Cs2 F4 Ta1 (Fmmm)
functional: PET-OMat-S (machine-learned potential)
highest zone-center phonon frequency of the computed cell: 355.2 cm-1